Simulation summary

Q: What does DFT-r2SCAN give for the (21-30) 6H-zinc monoselenide surface in P6_3mc, No. 186 (terminated by half a layer of ZnSe, with ZnSe beneath)?
A: The outer atoms move out from slab middle (Zn) is -0.59 Å and the outer atoms move out from slab middle (Se) is 0.09 Å.

Task: estimate the DFT-r2SCAN result for the (001) InSc3S surface in Pnma, No. 62 (In-terminated, with Sc beneath).
Answer: work function 3.99 eV

Q: What does r2SCAN+U give for a substitutionally disordered alloy of SrNb0.5V0.5O3 in Pm-3m, No. 221?
A: The mixing energy is -100.3 meV/atom, the interaction parameter is -2.007 eV per shared site, the net spin moment is 0.20 μB/atom, the density is 5.52 g/cm³ and the volume above Vegard's law is 2.0 %.

Task: estimate the DFT-HSE06 result for the Cl_C defect in 4H-carborundum in P6_3mc, No. 186 (remark: shallow levels aren't counted).
Answer: highest stable charge 3 e and lowest stable charge -1 e

Task: estimate the DFT-HSE06 result for GaAgP2S6 in C2, No. 5.
Answer: computed layer band gap 2.41 eV

Task: estimate the r2SCAN+rVV10 result for the (100) La6SiP2Se3 surface in C2/m, No. 12 (La2PSe-terminated, with La2SiSe beneath).
Answer: surface energy 0.79 J/m2

Task: estimate the r2SCAN+rVV10 result for the (001) SnCa2Se3 surface in Immm, No. 71 (terminated by half a layer of SnSe, with CaSe beneath).
Answer: surface energy 0.59 J/m2

Task: estimate the r2SCAN+rVV10 with HSE06 band edges result for the V_Sb defect in ordered GaSb0.75As0.25 in P-43m, No. 215 (at the allowed chemical potentials that minimize its formation energy).
Answer: formation energy with Fermi level at valence band top (charge +3) 3.40 eV, formation energy with Fermi level at valence band top (charge +2) 3.23 eV, formation energy with Fermi level at valence band top (charge +1) 2.66 eV, formation energy with Fermi level at valence band top (charge -1) 2.97 eV, formation energy with Fermi level at valence band top (charge -2) 3.83 eV and formation energy with Fermi level at valence band top (charge -3) 4.54 eV

Q: What does DFT-r2SCAN give for a (001) slab of gallium(III) arsenate (GaAsO4) in C222_1, No. 20 (terminated by half a layer of Ga, with O beneath, from the bulk band edges)?
A: The ionization energy is 8.91 eV.

Task: estimate the r2SCAN with HSE06 band edges result for interstitial Dy in Li3DySb2 in P-3m1 (in the growth that favours it most).
Answer: formation energy with Fermi level at valence band top (charge +3) 1.44 eV, formation energy with Fermi level at valence band top (charge +2) 1.51 eV, formation energy with Fermi level at valence band top (charge +1) 1.60 eV and formation energy with Fermi level at valence band top (charge 0) 1.72 eV

Task: estimate the DFT-r2SCAN result for a (100) slab of strontium dialuminate (SrAl4O7) in Pmn2_1, No. 31 (terminated by half a layer of SrO, with Al beneath).
Answer: computed gap at face 3.01 eV

Task: estimate the r2SCAN with HSE06 band edges result for S vacancy in MgZnS2 in Pmc21 (site 2a at 0 0.17 0.39, in the growth that favours it most).
Answer: formation energy with Fermi level in mid gap 2.01 eV